tetragonal Au3PdSc2 (P4mm) by PBEsol → formation energy -0.9 eV per atom